First-principles data

- amorphous InGaZnO$_{4}$ quenched at 3 K/ps, In atom (bonded to 6 O; 3.91 Å from the defect) at an O vacancy (charge 0; the missing O was bonded to 1 In, 1 Ga and 1 Zn; nearest metals In at 1.7 Å, Zn at 2.0 Å, Ga at 2.1 Å, Zn at 2.8 Å and Ga at 3.1 Å): LAK on r²SCAN geometries (remark: such values missed their lab check, which had only other elements; a learned potential made the glass; it may ionize in a larger cell) quadrupole coupling C_Q of ¹¹⁵In 174 MHz
- a-SiO$_{2}$ slab with 4.1 surface OH per nm², reaction O-[C4H12NSi]* + Hf(MeCp)2Me2 → O-Hf(MeCp)2Me* + [C4H12NSi]Me (Hf(MeCp)2Me2 = dimethylbis(methylcyclopentadienyl)hafnium) at a full inhibitor layer of bis(dimethylamino)dimethylsilane (bound by SiMe2(NMe2)2 + H* → SiC4H12N* + C2H7N; 2.1 per nm²), less one molecule per cell,, 1.45 nm² cell: optB88-vdW//r²SCAN+rVV10 (remark: not checked against measurements; one patch of a glass that a learned potential made; the reference layer relaxed to a lower form; the slab has a lower form) reaction energy (from the separated reactants to the adsorbed products) -0.14 eV, reaction energy (from the separated reactants to the separated products) -0.49 eV
- surface reaction RuCl2(CO)3(ads) + AlH3(ads) → RuCl(CO)3(ads) + AlH3Cl(ads) on Ru(0001): rev-vdW-DF2 (remark: this method missed its lab check; the saddle has no imaginary mode on a rigid slab; the saddle is mainly another motion than the bond's breaking) activation barrier from the separately adsorbed reactants 0.34 eV
- Al(CH$_{3}$)$_{3}$Cl* dissociation into Al(CH$_{3}$)$_{2}$Cl* and CH$_{3}$* on Mo(111): rev-vdW-DF2 (remark: this method puts whole depositions too far uphill) reaction energy (each species adsorbed separately) -1.49 eV
- CaSi$_{2}$ (amorphous), melt-quenched: PBEsol (remark: a learned potential made the glass) typical distance from Ca to the nearest Ca 3.62 Å, typical distance from Ca to the nearest Si 2.93 Å, typical distance from Si to the nearest Si 2.37 Å
- amorphous HfO2 with 6.7 OH per nm², reaction MoO2Cl2 → MoO2Cl* + Cl* at a full inhibitor layer of (dimethylamino)trimethylsilane (bound by SiMe3(NMe2) + H* → SiC3H9* + C2H7N; 2.5 per nm²), less one molecule per cell,, 1.19 nm² cell: optB88-vdW//r²SCAN+rVV10 (remark: not checked against measurements; from a constrained structure, not a true saddle; one patch of a glass that a learned potential made) transition-state energy (relative to the separated reactants) -1.57 eV, shift of the transition-state energy by the inhibitor (inhibited less uninhibited surface, each at its best site) -0.05 eV